1. Ge8Si5C3 (Cm, No. 8), As on the Si site (As(Si)) (site 1 of 5), 1 out of 15: HISS electronic DOS in a window of about ±0.4 eV centered on the Fermi energy 0.098 states/eV per atom
2. Rb2CdNiF6 (Fm-3m, No. 225): hybrid DFT (HSE06) (remark: not the ground state) computed largest gap near EF 5.402 eV, computed gap between the highest occupied and lowest unoccupied levels 5.402 eV, largest on-site spin moment 1.798 μ_B
3. CaSn4Se5 (Immm, No. 71), Sb on the Sn site (Sb(Sn)) (site 2 of 2), 1 out of 12: hybrid DFT (HSE06) computed gap between the highest occupied and lowest unoccupied levels 0.000 eV
4. AlB2-type YB2, vanadium on the Y site, 1 out of 8: DFT-PBEsol electronic DOS in a window of about ±0.4 eV centered on the Fermi energy 0.328 states/eV per atom
5. RhPCl2, Si on the P site (Si(P)) in a sheet, 1 out of 9: MS1 (remark: doubtful) work function φ 6.68 eV
6. YTa2N4 (Cmcm, No. 63), neutral C interstitial defect (C(i)), 42 atoms per supercell: BLYP electronic DOS in a window of about ±0.4 eV centered on the Fermi energy 0.031 states/eV per atom
7. NbAu4Ag (110) surface (P4/mmm, No. 123), film 4.1 angstroms in thickness: DFT (LDA) (remark: doubtful: it includes the strain energy of another functional's geometry) specific surface energy 1.80 J m⁻²
8. Ga2Al2N3P (R3m), neutral N vacancy (site 3 of 3), 32-atom cell, from the pure elements: MACE-MPA-0 (machine-learned potential) formation enthalpy 3.71 eV
9. Pt2Cu3Al2 (11-20) surface (R3m, No. 160), film 5.5 angstroms in thickness: DFT (r2SCAN) computed band-gap energy 0.00 eV
10. Co6Al5Ga3 (Pm, No. 6): hybrid DFT (HSE06) (remark: doubtful: it includes the strain energy of another functional's geometry) energy relative to the composition-weighted average of Co3Ga4 and Co3Al4 in their R-3m forms -13.05 meV per atom
11. TaNi6Cu5 (P2/m): EAM (force field) K0 161 GPa
12. Mg5Pd6Sn (P2/m), Li substituting for Pd (next to 7 Mg, 6 Pd and 1 Sn), 1 in 12: optB86b-vdW electronic DOS in a window of about ±0.4 eV centered on the Fermi energy 0.371 states/eV per atom
13. LiMgN (110) surface (F-43m, No. 216), film 3.5 angstroms in thickness: sX-LDA VBM depth below vacuum 3.87 eV
14. BaIr2 (P4_332, No. 212): r²SCAN+SOC electronic DOS in a window of about ±0.4 eV centered on the Fermi energy 0.576 states/eV per atom
15. Y3RhGa3Si2 (P-62m): DFT (r2SCAN) ΔHf -0.87 eV per atom
16. Y5HfN6 (C2/m, No. 12), neutral Y vacancy (V(Y)) (site 3 of 3), supercell size: 36 atoms, reference: pure elements: DFT (r2SCAN) formation enthalpy 5.14 eV